compound  case  theory  result
gaseous SnF4(NCMe)⁻  doublet, in loosely held pieces, anion of: (acetonitrile)tetrafluorotin  ωB97X-D3(BJ)  distance between the closest pair of tin and fluorine atoms 1.955 Å; distance between the tin and nitrogen atoms 6.357 Å
gaseous SnF4(PH3)⁺  doublet, in loosely held pieces, cation of: tetrafluoro(phosphine)tin  ωB97X-D3(BJ)  distance between the closest pair of tin and fluorine atoms 1.863 Å; distance between the tin and phosphorus atoms 4.271 Å
gaseous SnF4(AsH3)⁻  doublet, in loosely held pieces, anion of: (arsine)tetrafluorotin  ωB97X-D3(BJ)  distance between the closest pair of tin and fluorine atoms 1.950 Å; distance between the tin and arsenic atoms 3.990 Å
gaseous SnF4(NCMe)⁺  doublet, rearranged, cation of: (acetonitrile)tetrafluorotin  ωB97X-D3(BJ)  distance between the closest pair of tin and fluorine atoms 1.857 Å; distance between the tin and nitrogen atoms 2.097 Å